## MgScGa (P31m), Si substituting for Ga (next to 6 Mg and 3 Sc), 1 in 9
DFT-r2SCAN results
substitutional energy: 0.2 eV

## Zn2SiO4-V, As_Zn defect (site 2 of 3), 1 in every 8 substituted
DFT-HSE06 results
remark: doubtful: it includes the strain energy of another functional's geometry
substitutional energy: 4.8 eV

## PdNb2 (No. 129), Ta_Nb defect (next to 13 Nb and 1 Pd), 1 in every 16 substituted
mBEEF results
remark: doubtful: it includes the strain energy of another functional's geometry
substitutional energy: 0.0 eV

## Pt2Co (No. 189), Cu_Pt defect (12-fold site), 1 in every 18 substituted
DFT-PBEsol results
substitutional energy: 0.1 eV

## IrCuAl2 (Cmme), Sn substituting for Al (12-fold site), 1 in 24
DFT-PBEsol results
substitutional energy: 2.3 eV

## Fe2Al3Si (Fd-3m), In substituting for Fe, 1 in 8
rMS-RPBEl results
remark: doubtful: it includes the strain energy of another functional's geometry
substitutional energy: 3.3 eV

## Al5TaTi4 (No. 123), In_Al defect (site 2 of 3), 1 in every 20 substituted
r2SCAN+SOC results
remark: doubtful: it includes the strain energy of another functional's geometry
substitutional energy: 0.7 eV

## PtTe (No. 166), Sn_Pt defect, 1 in every 14 substituted
r2SCAN+D3(BJ) results
substitutional energy: 0.9 eV

## Co7Zr4Ge6 (No. 229), Sb_Ge defect, 1 in every 12 substituted
MS0 results
remark: doubtful: it includes the strain energy of another functional's geometry
substitutional energy: 1.0 eV

## Sr6TaO8 (Fm-3m), Ca substituting for Sr, 1 in 12
r2SCAN+SOC results
remark: doubtful: it includes the strain energy of another functional's geometry
substitutional energy: -0.1 eV

## Zn3Pt (No. 59), Au_Pt defect, 1 in every 8 substituted
DFT-PBEsol results
substitutional energy: 0.9 eV

## Y7Ga3N2 (P2/m), Sn substituting for Ga (16-fold site), 1 in 6
DFT-PBEsol results
substitutional energy: -0.8 eV

## SrPdBi2O6 (R3), Si substituting for Bi (site 2 of 2), 1 in 8
DFT-PBEsol results
substitutional energy: -2.3 eV

## Cd3SeTe2 (No. 115), Sb_Te defect (site 2 of 3), 1 in every 8 substituted
r2SCAN+rVV10+SOC results
remark: doubtful: it includes the strain energy of another functional's geometry
substitutional energy: 1.7 eV

## Rh6CaAs4 (No. 187), P_As defect (9-fold site), 1 in every 12 substituted
MACE-MPA-0 (machine-learned potential) results
substitutional energy: -0.8 eV

## A15 AuTi3, Ta_Au defect, 1 in every 8 substituted
DFT-HSE06 results
substitutional energy: 2.4 eV

## Al2Ga3InAs6 (No. 1), Sn_As defect (site 6 of 6), 1 in every 12 substituted
WC results
remark: doubtful: it includes the strain energy of another functional's geometry
substitutional energy: 1.9 eV

## AlGaNSb (No. 9), O_N defect, 1 in every 8 substituted
DFT-r2SCAN results
substitutional energy: -1.9 eV

## Sn4Ge4S3Se5 (No. 6), Cl_Se defect (site 4 of 5), 1 in every 10 substituted
DFT-HSE06 results
remark: doubtful: it includes the strain energy of another functional's geometry
substitutional energy: 0.4 eV

## YInO3 (P63cm), Lu substituting for Y (site 2 of 2), 1 in 6
DFT-PBEsol results
substitutional energy: 0.3 eV

## NiPt3Ti4Ge4 (No. 160), Co_Ni defect, 1 in every 4 substituted
DFT-r2SCAN results
substitutional energy: 0.6 eV

## Pd6BaSb4 (No. 187), Cd_Sb defect (9-fold site), 1 in every 12 substituted
r2SCAN-L results
remark: doubtful: it includes the strain energy of another functional's geometry
substitutional energy: 0.3 eV

## Pt3Al (P4/mbm), V substituting for Pt (site 1 of 3), 1 in 24
PET-OMat-S (machine-learned potential) results
remark: doubtful: the cell's symmetry or starting geometry may have kept it from a lower structure
substitutional energy: 0.0 eV

## AlRu4Ti3 (No. 47), Pt_Ru defect (next to 4 Al and 4 Ti), 1 in every 16 substituted
DFT-HSE06 results
substitutional energy: -1.1 eV

## TaVO5 (Pnma), Sn substituting for V, 1 in 4
DFT-PBEsol results
substitutional energy: 6.1 eV

## Mo3S3Se2Te (No. 156), Sb_Te defect, 1 in every 4 substituted
PET-OMat-S+D3(BJ) (machine-learned potential) results
substitutional energy: 0.5 eV

## AlAgPdPt (No. 99), Cd_Al defect, 1 in every 8 substituted
PET-OMat-S (machine-learned potential) results
substitutional energy: 2.2 eV

## Mo2V2STe7 (P3m1), Ta substituting for V (6-fold site), 1 in 6
r2SCAN+rVV10 results
remark: doubtful: it includes the strain energy of another functional's geometry
substitutional energy: 0.0 eV

## D019 Ir3Mo, Ta_Mo defect, 1 in every 6 substituted
DFT-PBEsol results
substitutional energy: -1.3 eV

## scheelite-type ZrGeO4, Zn_Zr defect, 1 in every 8 substituted
PET-OMat-S (machine-learned potential) results
substitutional energy: 10.4 eV

## ZrHfCa2Sb4 (No. 10), Se_Sb defect (next to 3 Ca, 1 Hf and 2 Zr), 1 in every 16 substituted
optB88-vdW results
remark: doubtful: it includes the strain energy of another functional's geometry
substitutional energy: -1.5 eV

## In5CoSc (No. 123), Cu_Co defect, 1 in every 4 substituted
DFT-r2SCAN results
remark: doubtful
substitutional energy: 0.2 eV